Simulation summary

orthorhombic CaCdZn₂Se₄ [No. 25]
functional: GGA-PBEsol
lowest q = 0 optical phonon frequency ν_opt (minus sign if imaginary): 22.88 cm-1

rhombohedral SrRhF₆ [No. 148]
functional: HSE
remark: doubtful: it relaxed to a cell whose proportions differ from the given one's by over 8%
lowest q = 0 optical phonon frequency ν_opt (minus sign if imaginary): 61.94 cm-1